Ba2TaO5 (Pnma) by DFT (r2SCAN) → volume 16.0 Å³/atom
SnTa(PO4)3 (R3c) by DFT (r2SCAN) → dNN(P–O) 1.51 Å, dNN(Ta–O) 1.95 Å, dNN(Sn–O) 2.00 Å